First-principles data

[PBEsol] cubic CoSi in P213, Ag incorporated on the Co sublattice (Ag_{Co}) (remark: not checked against measurements): relative formation energy of Ag (most stable site = 0) under extreme Co-rich conditions, at which a native defect forms at no energy cost = 1.95 eV, relative formation energy of Ag (most stable site = 0) under extreme Si-rich conditions, at which a native defect forms at no energy cost = 0.00 eV, defect formation energy relative to the lowest-energy Ag site, with chemical potentials halfway between their extremes = 0.00 eV
[r2SCAN] cubic ScAl3 in Pm-3m, Ag incorporated on the Al sublattice (Ag_{Al}) (remark: not checked against measurements): relative formation energy of Ag (most stable site = 0) under extreme Al-rich conditions, at which a native defect forms at no energy cost = 0.00 eV, relative formation energy of Ag (most stable site = 0) under extreme Sc-rich conditions, at which a native defect forms at no energy cost = 0.00 eV, defect formation energy relative to the lowest-energy Ag site, with chemical potentials halfway between their extremes = 0.00 eV